Calculated properties

| formula | case | theory | remark | energy of the transition state with respect to the separated reactants [eV] | barrier height measured from the adsorbed state [eV] | transition-state energy difference between the inhibited and uninhibited surfaces (inhibited − uninhibited, each at its best site) [eV] |
|---|---|---|---|---|---|---|
| OH-terminated amorphous SiO₂ (4.1 OH nm⁻²) | reaction O-H* + Ru(tmm)(CO)3 → O-Ru(CO)3(tmm·H)* (Ru(tmm)(CO)3 = tricarbonyl(trimethylenemethane)ruthenium) at a full inhibitor layer of (3-aminopropyl)triethoxysilane (bound by APTES + H* → SiC7H18NO2* + C2H6O; 1.4 per nm²), 1.45 nm² of surface per supercell | HSE06-D3(BJ)//r²SCAN+rVV10 | not checked against measurements; an unconfirmed saddle; one patch of a glass that a learned potential made; the slab has a lower form | 1.35 | 1.99 | 1.23 |